Computed values

| Crystal | Symmetry | System | Theory | Result |
|---|---|---|---|---|
| orthorhombic CdHg4SeTe4(0 1 0) surface | Imm2 | 9.1 Å slab | HSE06 | theoretical smallest valence-to-conduction band gap at the same k-point 1.304 eV |
| LiZrMn2Se6 | P-3m1 | neutral Se vacancy (next to 3 Zr), 30-atom cell | rVV10 | DOS near EF (about ±0.4 eV) 0.682 states/eV per atom; spin polarization P close to the Fermi level 11.69 %; largest local spin magnetic moment μ_spin 3.475 Bohr magnetons |